{"formula": "MgSc2MnO6", "sg": "R-3", "xc": "HSE06", "magnetic moment [μ_B/atom]": 0.3}
{"formula": "In6Se5S", "sg": "P3m1", "case": "P substituting for S, 1 in 4", "xc": "PET-OMat-S+D3(BJ) (machine-learned potential)", "energy of substitution [eV]": 1.6}
{"formula": "ordered Ta1.5Nb1.5Pt", "sg": "R32", "case": "(10-10)-oriented surface, film 10.5 angstroms in thickness", "xc": "vdW-DF3-opt2", "remark": "doubtful: it includes the strain energy of another functional's geometry", "specific surface energy [J m⁻²]": 2.7}
{"formula": "As1 S1 Si1", "sg": "P-1", "case": "two-dimensional crystal, 2L", "xc": "LDA", "EA [eV]": 4.2}
{"formula": "Ag1 Cs1 Na2 O2", "sg": "Fmmm", "xc": "PBEsol", "remark": "doubtful: it relaxed to a cell whose proportions differ from the given one's by over 8%", "median optical excitation energy [eV]": 5.333}
{"formula": "pyrite NaO2", "case": "(110)-oriented surface, film 7.7 angstroms in thickness", "xc": "PBEsol", "EA [eV]": 3.2}
{"formula": "PtPdNi6", "sg": "P4/mmm", "case": "Co substituting for Pd, 1 in 4", "xc": "r²SCAN", "unit-cell edge length a [Å]": 3.606, "lattice parameter c [Å]": 7.201, "average bond length at the dopant site (12 nearest neighbors) [Å]": 2.501, "relative change in mean atomic volume [%]": -0.954}
{"formula": "Al1 As3 Ga3 Sb1", "sg": "Amm2", "xc": "MACE-MPA-0 (machine-learned potential)", "longitudinal sound speed in the polycrystalline material [km/s]": 4.435, "transverse sound velocity v_t of the polycrystalline aggregate [km/s]": 2.415, "Debye characteristic temperature from elastic data [K]": 273.8}